Computed values

an O vacancy near the interface of amorphous Al2O3 on bixbyite In2O3(001), 1.9 Å into the amorphous Al2O3 from interface 1
functional: HSE06 hybrid DFT
remark: one site in one model; one charge is only metastable; includes a wider rearrangement of the stack; a lower structure may be missing; this method missed its lab check
ε(+2/0) above EV of bixbyite In2O3: 4.36 eV

4H-SiC [P63mc], Tc on Si's site, on the quasi-cubic site of Si, net spin 2 μB at charge +1 and 1 μB at charge 0
functional: HSE06 hybrid DFT
remark: from an extrapolated curve; such barriers missed their lab check, and real ones can be far lower
height of the crossing point above the initial-state minimum in the configuration coordinate diagram, electron capture at q = +1: 1.88 eV

gas-phase reaction YCp3 + NH3 → YCp2(NH2) + CpH
functional: CCSD(T)//PBE0-D3(BJ)
remark: not checked against measurements
enthalpy of reaction at 298 K: 86.0 kJ/mol

hexagonal Ru [P63/mmc], freestanding (10-10) thin film (t = 1.17 nm), 10 atomic layers, Ru termination top and bottom, bulk-truncated d12 = 0.78 Å
functional: r2SCAN meta-GGA
remark: magnetic here, unlike the bulk, perhaps spuriously
relaxed interlayer distance between layers 1 and 2 from the top: 0.688 Å
relaxed interlayer distance between layers 2 and 3 from the top: 1.543 Å
relaxed interlayer distance between layers 3 and 4 from the top: 0.773 Å

gas-phase ion-pair formation e⁻ + SiH2(NsBu2) → SiH2⁻ + NsBu2⁺ (rearranged) + e⁻
functional: ωB97M-V//ωB97X-D3(BJ)
remark: not checked against measurements
thermodynamic threshold energy at 0 K: 6.29 eV

orthorhombic Lu6 Ni2 Sn1 [Immm], r2SCAN-relaxed structure, a < b < c
functional: HSE06 hybrid DFT
average carrier speed at the Fermi level: 2.54 ×10⁵ m/s

a-InGaO (In:Ga = 2:1), In atom (bonded to 5 O; to 6 O without the defect; 2.17 Å from the defect) at an O vacancy (charge 0; the missing O was bonded to 4 In; nearest metals In at 1.9 Å, In at 2.1 Å, In at 2.2 Å, In at 2.6 Å and In at 3.6 Å)
functional: r2SCAN meta-GGA
remark: such values missed their lab check, which had only other elements; a learned potential made the glass; it may ionize in a larger cell
¹¹⁵In quadrupolar coupling constant C_Q: 264 MHz
asymmetry ηQ of the quadrupole coupling tensor: 0.78

cubic Al1 Mo3 [Pm-3n], point defect Ni_Mo
functional: PBEsol + defect scattering theory
remark: not checked against measurements
specific residual resistivity (dilute limit): 57.8 μΩ cm per at.%

CoSi [P213], interstitial F, most stable site, F next to 2 Si and 2 Co
functional: r2SCAN meta-GGA
minimum F-Si distance: 1.71 Å
minimum F-Co distance: 1.89 Å
distance from F to the nearest ideal Si lattice site: 1.19 Å

gaseous MoCl(NMe2), name: chloro(dimethylamido)molybdenum
functional: CCSD(T)//ωB97X-D3(BJ)
remark: not checked against measurements; a ground state's spin is unsure
AEA: 1.07 eV
first VDE of the corresponding monoanion: 1.39 eV

isolated system of one neutral bromine atom and one neutral palladium atom, ΔE = E_pair − ΣE_atom, lowest electronic state identified
functional: scalar-relativistic ωB97M-V
remark: not checked against measurements
energy relative to the separated atoms at R = 2.2 Å: -2.183 eV

gaseous TeMe(SiH3), name: methyl(silyl)tellurium
functional: PBE0-D3(BJ)//ωB97X-D3(BJ)
remark: not checked against measurements
vertical ionization potential: 8.12 eV
adiabatic ionization energy (AIE): 7.95 eV
adiabatic electron affinity (anion is a weakly bound complex of fragments): 0.24 eV
VDE of the anion (dissociated into weakly bound fragments): 2.36 eV

gas-phase dissociative ionization e⁻ + SeCl(OMe) → Se(OMe)⁺ + Cl + 2 e⁻
functional: r2SCAN-D4//ωB97X-D3(BJ)
remark: not checked against measurements
thermodynamic threshold energy at 0 K: 11.34 eV

diamond (111) (H-terminated apart from the reacting site), reaction C2H2(g) → C2H2* (addition to dangling bonds; one C atom bonds to the bare site) at a bare C atom, H bonded to a neighbouring C, A = 0.88 nm² per cell
functional: transition-state theory on RPBE//r2SCAN+rVV10
remark: r2SCAN+rVV10 missed its lab check on barriers
log₁₀ of the rate of crossing the barrier from the gas, per free site, in s⁻¹, at p = 1 Torr and T = 700 °C: 0.0
log₁₀ of the rate of crossing the barrier from the gas, per free site, in s⁻¹, at p = 1 Torr and T = 900 °C: 0.7
log₁₀ of the rate of crossing the barrier from the gas, per free site, in s⁻¹, at p = 1 Torr and T = 1100 °C: 1.1

PdSi [Pnma], interstitial Pd
functional: RPBE + transition-state theory with r2SCAN vibrations
remark: the same calculation in r2SCAN missed its lab check on diffusion in compounds
log10 of the defect diffusion coefficient along the c axis in cm²/s at 300 °C: -13.7

W (110), bare, reaction [C4H9N]H* + HfCp(NMe2)3 → [C4H9N]Hf(C5H5)(NMe2)2* + HNMe2 (HfCp(NMe2)3 = (cyclopentadienyl)tris(dimethylamido)hafnium) at a full inhibitor layer of butylamine (bound by BuNH2 → C4H10N* + ½ H2; 6.1 per nm²), 10 Pa gas pressure, 1.48 nm² cell
functional: transition-state theory on optB88-vdW//r2SCAN+rVV10
remark: not checked against measurements; from a constrained structure, not a true saddle; with estimated vibrations
base-10 logarithm of the unimolecular rate constant from the adsorbed state in s⁻¹ at 250 °C: -112.6